{"compound": "calcite-type GaBO₃", "method": "DD-r2SCANH with spin-orbit coupling", "DD-r2SCANH minimum direct gap minus fundamental gap [eV]": 0.00}
{"compound": "orthorhombic LaGeH(1 3 1) surface", "space_group": "Cmcm", "method": "DFT-r2SCAN", "WF [eV]": 2.93}